{"formula": "otherwise H-saturated Si(001)(2×1) containing rebonded SB steps", "case": "reaction Br* + H* → HBr(g) (recombinative desorption) at the two atoms of the upper terrace's last dimer (Ge-Br and Ge-H), A = 4.73 nm² per surface cell", "xc": "transition-state theory on HSE06-D3(BJ)//r2SCAN+rVV10", "remark": "r2SCAN+rVV10 missed its lab check on barriers; a lower path may exist; the products lie above the transition state; the saddle may be that of another motion", "log10 of the rate constant in s⁻¹ at 400 °C": -0.7, "log10 of the rate constant in s⁻¹ at 600 °C": 2.8, "log10 of the rate constant in s⁻¹ at 800 °C": 5.0, "log10 of the rate constant in s⁻¹ at 1000 °C": 6.5}
{"formula": "Si(100)-(2×1) with H-Si-Si-H surface dimers", "case": "reaction Si-H* + AlMe2(OiPr) → Si-AlMe(OiPr)* + CH4 (ligand exchange on a hydrogen-ended surface), A = 1.18 nm² per surface cell", "xc": "transition-state theory on ωB97M-V//r2SCAN+rVV10 with a CCSD(T) cluster correction", "remark": "not checked against measurements", "log k (base 10, s⁻¹) referenced to the adsorbed state, T = 100 °C": -6.5, "log k (base 10, s⁻¹) referenced to the adsorbed state, T = 200 °C": -2.4, "log k (base 10, s⁻¹) referenced to the adsorbed state, T = 300 °C": 0.2, "log k (base 10, s⁻¹) referenced to the adsorbed state, T = 400 °C": 2.1}